First-principles data

Q: What does optB88-vdW give for TaMoSe4 (P-6m2)?
A: The density of states within about 0.4 eV of the Fermi level is 0.364 states/eV per atom.

Q: What does WC give for MoRe3 (P-6m2)?
A: The density of states within about 0.4 eV of the Fermi level is 1.003 states/eV per atom.

Q: What does GGA-PBEsol give for Zr4H7O (P-43m) (remark: doubtful)?
A: The density of states within about 0.4 eV of the Fermi level is 0.296 states/eV per atom.

Task: estimate the LAK result for MgNb3 (Pm-3n) (remark: doubtful: the average over energy may be far from the value at the Fermi level itself, and can even change the other way).
Answer: density of states within about 0.4 eV of the Fermi level 1.226 states/eV per atom

Q: What does GGA-PBEsol give for Ta2CuAgS4 (P3m1) (1 + 1 superlattice)?
A: The density of states within about 0.4 eV of the Fermi level is 0.134 states/eV per atom.

Task: estimate the GGA-PBE result for Ni4GaGeAl2 (P4/mmm) (1 + 1 superlattice).
Answer: density of states within about 0.4 eV of the Fermi level 0.392 states/eV per atom

Task: estimate the optB88-vdW result for Pb2CGe (R3m).
Answer: density of states within about 0.4 eV of the Fermi level 0.273 states/eV per atom

Task: estimate the GGA-PBEsol result for AlW2 (Fmmm).
Answer: density of states within about 0.4 eV of the Fermi level 0.508 states/eV per atom

Q: What does GGA-PBEsol give for LaThZn4 (Pmma) (2 + 2 superlattice)?
A: The density of states within about 0.4 eV of the Fermi level is 0.857 states/eV per atom.

Task: estimate the AM05 result for ordered Zr0.5Ti0.5 (P-3m1) (4 + 4 superlattice).
Answer: density of states within about 0.4 eV of the Fermi level 1.212 states/eV per atom

Q: What does GGA-PBEsol give for MnFeCo2Ni2 (P4mm) (1 + 1 superlattice) (remark: doubtful)?
A: The density of states within about 0.4 eV of the Fermi level is 1.346 states/eV per atom, the spin polarisation near the Fermi level is -24.93 % and the largest spin moment on one atom is 2.463 μB.

Task: estimate the GGA-PBEsol result for NbCr2RuN2 (P4mm).
Answer: density of states within about 0.4 eV of the Fermi level 0.739 states/eV per atom, spin polarisation near the Fermi level -4.03 % and largest spin moment on one atom 0.438 μB